Computed values

## Cs2VF4 in I4/mmm, (001) surface, 14.6 Å film
vdW-DF-C09 results
remark: not the ground state
ionization potential: 0.43 eV